HfMoN (P3m1) by GGA-PBEsol -> DOS near EF (about ±0.2 eV) 0.302 states/eV per atom, average Fermi velocity 5.847 10⁵ m/s, polycrystalline shear modulus in the Voigt-Reuss-Hill approximation 128.2 GPa, isotropic Young's modulus in the Voigt–Reuss–Hill (VRH) scheme 326.8 GPa, elastic stiffness coefficient c11 445.7 GPa, elastic stiffness coefficient c12 115.4 GPa
orthorhombic Sn3Pb3Si2 (Pmm2), pressure: 1 GPa by PET-OMat-S (machine-learned potential) -> average volume per atom 33.5 Å^3/atom